Computed values

Within GGA-PBEsol, the band of the antisymmetric deformation of CH3 bonded to O (mixed with the umbrella of CH3 bonded to O; 16 modes per cell) on (101)-oriented alpha-cristobalite SiO₂ with 4.9 surface OCH₃ sites per nm² (in-plane cell area of 1.6 nm²) (remark: such values missed their lab check in r2SCAN+rVV10) is found to have an ω_harm (intensity-weighted mean) of 1426 1/cm.

Within RPBE at r2SCAN's lattice, substitutional C neighboring a N interstitial in elemental silicon (charge -1, Cs symmetry, local vibrational mode: the highest of 5, an asymmetric Si-N-Si stretch) is found to have an ω_harm (64-site cell, 1 k-point) of 1211 1/cm.